SiH3CH3/CoSi2(111) (Si termination, PF3 precoverage 1.8 nm⁻²), surface cell area 1.12 nm² by rev-vdW-DF2 => C-H bond length within the adsorbate 1.10 Å, C-Si bond length within the adsorbate 1.88 Å, longest Si-H bond length within the adsorbate 1.50 Å
SiCl3CH3 on Co(0001) by rev-vdW-DF2 => C-H bond length within the adsorbate 1.10 Å, C-Si bond length within the adsorbate 1.84 Å, longest Si-Cl bond length within the adsorbate 2.08 Å